Computed values

AgAlCaTl2 (F222, No. 22)
functional: r2SCAN meta-GGA
lattice constant a: 6.225 Å
lattice constant b: 6.279 Å
lattice constant c: 12.69 Å
density: 7.816 g/cm³
mean distance to the nearest neighbour: 2.930 Å
mean distance from Ag to its 8 nearest neighbours: 2.965 Å

CuIn3Pd4 (P4/mmm, No. 123), cadmium substitutional on palladium (Cd_Pd) (8-fold site), 1 out of 16
functional: DFT-LDA
remark: doubtful: it includes the strain energy of another functional's geometry
substitution energy: 1.60 eV